Computed values

RhAl (space group No. 123) / MS0 / DOS near E$_{F}$ (about ±0.2 eV) 0.231 states/eV per atom / mean magnitude of the group velocity on the Fermi surface 5.544 10⁵ m/s
HgHfPd (space group No. 129) / PBEsol / DOS near E$_{F}$ (about ±0.2 eV) 0.508 states/eV per atom
PtGe$_{2}$ (space group No. 58), +2% biaxial strain in the (001) plane, other dimensions held / HSE06 / DOS near E$_{F}$ (about ±0.2 eV) 0.281 states/eV per atom / elastic strain energy 15.66 meV/atom / mean in-plane stress (negative in compression) 6.790 GPa
CaFe2Si2 (space group I4/mmm), +1% uniaxial strain along [100] / HSE12 / DOS near E$_{F}$ (about ±0.2 eV) 0.300 states/eV per atom / spin polarisation in the vicinity of the Fermi level -22.00 % / maximum site-projected spin moment 3.208 μB
MoPt$_{2}$Ni (space group No. 123) / LDA+SOC / DOS near E$_{F}$ (about ±0.2 eV) 1.083 states/eV per atom
TiGe$_{2}$ (space group No. 139) / HSE06 / DOS near E$_{F}$ (about ±0.2 eV) 0.701 states/eV per atom / mean magnitude of the group velocity on the Fermi surface 5.470 10⁵ m/s
CaAuSi (space group No. 129) / PBEsol / DOS near E$_{F}$ (about ±0.2 eV) 0.537 states/eV per atom / G$_{H}$ 32.75 GPa / Young's modulus E in the Hill approximation 84.57 GPa / C11 109.5 GPa / C12 33.11 GPa / C13 55.04 GPa
NbCo$_{2}$Cu (space group No. 225), +1.5% biaxial strain in the (001) plane / PBEsol / DOS near E$_{F}$ (about ±0.2 eV) 0.381 states/eV per atom / mean magnitude of the group velocity on the Fermi surface 3.510 10⁵ m/s / elastic strain energy 1.877 meV/atom / mean in-plane stress (negative in compression) 2.047 GPa
AuIn$_{2}$ (space group No. 129) / mBEEF / DOS near E$_{F}$ (about ±0.2 eV) 0.355 states/eV per atom
Ag5Sn (space group C2), -2% biaxial strain in the (100) plane / LDA / DOS near E$_{F}$ (about ±0.2 eV) 0.275 states/eV per atom / mean in-plane stress (negative in compression) -3.173 GPa
Sc$_{3}$RuGa$_{2}$Al$_{3}$ (space group No. 189) / WC / DOS near E$_{F}$ (about ±0.2 eV) 0.540 states/eV per atom
NiAgCu$_{3}$ (space group No. 44), +1.5% biaxial strain in the (001) plane / PBEsol / DOS near E$_{F}$ (about ±0.2 eV) 0.453 states/eV per atom / elastic strain energy 3.173 meV/atom / mean in-plane stress (negative in compression) 2.816 GPa
CsCu$_{4}$S$_{3}$ (space group No. 123) / PBEsol (remark: doubtful: the average over energy may be far from the value at the Fermi level itself, and can even change the other way) / DOS near E$_{F}$ (about ±0.2 eV) 0.506 states/eV per atom
WIrCu (space group No. 129), on the lattice of RuIrCu / HSE06 / DOS near E$_{F}$ (about ±0.2 eV) 0.515 states/eV per atom
Ti$_{2}$Cd (space group No. 139) / BEEF-vdW / DOS near E$_{F}$ (about ±0.2 eV) 0.673 states/eV per atom / mean magnitude of the group velocity on the Fermi surface 2.652 10⁵ m/s
TaPd$_{2}$Ni (space group No. 123), -3.6% biaxial strain in the (001) plane, other dimensions held / LDA / DOS near E$_{F}$ (about ±0.2 eV) 1.551 states/eV per atom / mean magnitude of the group velocity on the Fermi surface 2.037 10⁵ m/s / maximum site-projected spin moment 0.000 μB / elastic strain energy 70.11 meV/atom / mean in-plane stress (negative in compression) -24.80 GPa